Calculated properties

Calculations on an isolated system of one neutral hydrogen atom and one neutral yttrium atom (for the lowest-energy unrestricted determinant found) with scalar-relativistic PBE0 (remark: unlike r2SCAN's) yield a net unpaired electron count at an internuclear distance of 0.125 Å of 2, a net unpaired electron count at an internuclear distance of 0.15 Å of 2, a net unpaired electron count at an internuclear distance of 0.2 Å of 2, a net unpaired electron count at an internuclear distance of 0.25 Å of 2, a net unpaired electron count at an internuclear distance of 0.3 Å of 2 and a net unpaired electron count at an internuclear distance of 0.5 Å of 0.00.

Calculations on an isolated system of one neutral tungsten atom and one neutral rhenium atom (for the lowest-energy unrestricted determinant found) with scalar-relativistic r2SCAN (remark: spin-contaminated, so the true ground state's may differ) yield a net unpaired electron count at an internuclear distance of 0.6 Å of 1, a net unpaired electron count at an internuclear distance of 0.9 Å of 1, a net unpaired electron count at an internuclear distance of 1 Å of 1, a net unpaired electron count at an internuclear distance of 1.1 Å of 1 and a net unpaired electron count at an internuclear distance of 2 Å of 1.

Calculations on an isolated system of one neutral scandium atom and one neutral tantalum atom (for the lowest-energy unrestricted determinant found) with scalar-relativistic r2SCAN yield a net unpaired electron count at an internuclear distance of 0.3 Å of 0.00, a net unpaired electron count at an internuclear distance of 0.35 Å of 0.00, a net unpaired electron count at an internuclear distance of 0.4 Å of 0.00, a net unpaired electron count at an internuclear distance of 0.45 Å of 0.00, a net unpaired electron count at an internuclear distance of 0.5 Å of 0.00 and a net unpaired electron count at an internuclear distance of 0.6 Å of 0.00.

Calculations on an isolated system of one neutral beryllium atom and one neutral rubidium atom (for the lowest-energy unrestricted determinant found) with scalar-relativistic MP2 (remark: unlike r2SCAN's) yield a net unpaired electron count at an internuclear distance of 0.8 Å of 1, a net unpaired electron count at an internuclear distance of 1.1 Å of 1, a net unpaired electron count at an internuclear distance of 1.2 Å of 1 and a net unpaired electron count at an internuclear distance of 1.8 Å of 1.

With scalar-relativistic r2SCAN, we obtain for an isolated system of one neutral tellurium atom and one neutral gold atom (for the lowest-energy unrestricted determinant found) a net unpaired electron count at an internuclear distance of 0.4 Å of 1, a net unpaired electron count at an internuclear distance of 0.45 Å of 1, a net unpaired electron count at an internuclear distance of 0.5 Å of 1, a net unpaired electron count at an internuclear distance of 0.6 Å of 3, a net unpaired electron count at an internuclear distance of 0.7 Å of 1 and a net unpaired electron count at an internuclear distance of 0.8 Å of 1.

With scalar-relativistic CCSD(T), we obtain for an isolated pair of neutral Se and W atoms (lowest electronic state found, spin-unrestricted) (remark: unlike r2SCAN's) a net unpaired electron count at an internuclear distance of 1.3 Å of 2, a net unpaired electron count at an internuclear distance of 1.4 Å of 2, a net unpaired electron count at an internuclear distance of 1.5 Å of 2, a net unpaired electron count at an internuclear distance of 1.6 Å of 2 and a net unpaired electron count at an internuclear distance of 1.8 Å of 2.

With scalar-relativistic r2SCAN, we obtain for an isolated system of one neutral chlorine atom and one neutral tungsten atom (for the lowest-energy unrestricted determinant found) a net unpaired electron count at an internuclear distance of 1.3 Å of 1, a net unpaired electron count at an internuclear distance of 1.4 Å of 1, a net unpaired electron count at an internuclear distance of 1.5 Å of 3, a net unpaired electron count at an internuclear distance of 1.6 Å of 3, a net unpaired electron count at an internuclear distance of 1.8 Å of 5 and a net unpaired electron count at an internuclear distance of 2 Å of 5.

Calculations on an isolated system of one neutral cobalt atom and one neutral indium atom (for the lowest-energy unrestricted determinant found) with scalar-relativistic r2SCAN yield a net unpaired electron count at an internuclear distance of 0.9 Å of 2, a net unpaired electron count at an internuclear distance of 1 Å of 2, a net unpaired electron count at an internuclear distance of 1.1 Å of 2, a net unpaired electron count at an internuclear distance of 1.2 Å of 0.00, a net unpaired electron count at an internuclear distance of 1.3 Å of 0.00 and a net unpaired electron count at an internuclear distance of 1.5 Å of 2.

Calculations on an isolated system of one neutral arsenic atom and one neutral silver atom (for the lowest-energy unrestricted determinant found) with scalar-relativistic r2SCAN (remark: the basis may hold a barely bound electron too tightly; spin-contaminated, so the true ground state's may differ) yield a net unpaired electron count at an internuclear distance of 0.35 Å of 0.00.

Calculations on an isolated system of one neutral lithium atom and one neutral xenon atom (for the lowest-energy unrestricted determinant found) with scalar-relativistic LDA (remark: unlike r2SCAN's) yield a net unpaired electron count at an internuclear distance of 0.1 Å of 1.

Calculations on an isolated system of one neutral arsenic atom and one neutral yttrium atom (for the lowest-energy unrestricted determinant found) with scalar-relativistic r2SCAN yield a net unpaired electron count at an internuclear distance of 0.3 Å of 0.00, a net unpaired electron count at an internuclear distance of 0.35 Å of 0.00, a net unpaired electron count at an internuclear distance of 0.4 Å of 0.00, a net unpaired electron count at an internuclear distance of 0.45 Å of 0.00, a net unpaired electron count at an internuclear distance of 0.5 Å of 0.00 and a net unpaired electron count at an internuclear distance of 0.6 Å of 2.

Calculations on an isolated system of one neutral hydrogen atom and one neutral scandium atom (for the lowest-energy unrestricted determinant found) with scalar-relativistic ωB97M-V (remark: unlike r2SCAN's) yield a net unpaired electron count at an internuclear distance of 0.05 Å of 2, a net unpaired electron count at an internuclear distance of 0.07 Å of 2, a net unpaired electron count at an internuclear distance of 0.1 Å of 2, a net unpaired electron count at an internuclear distance of 0.125 Å of 2, a net unpaired electron count at an internuclear distance of 0.2 Å of 0.00 and a net unpaired electron count at an internuclear distance of 0.25 Å of 0.00.